First-principles data

TiRu₄Zn₂Ge in #123 | PBEsol | volume 13.4 Å³ per atom
Au2B in Pnnm | PBEsol | volume 15.1 Å³ per atom